First-principles data

* trigonal Al$_2$InSi$_3$C$_3$N$_3$ (P31m): DFT (r2SCAN) bulk elastic modulus 204 GPa
* hexagonal Cu$_{11}$Al intermetallic (P$\bar{6}$2m): DFT (PBEsol) bulk elastic modulus 162 GPa
* rhombohedral SrZnC$_2$O$_6$ (R$\bar{3}$): DFT (PBEsol) bulk elastic modulus 93 GPa
* tetragonal Ga$_4$GeSb$_2$Te (I$\bar{4}$2m): DFT (PBEsol) bulk elastic modulus 51 GPa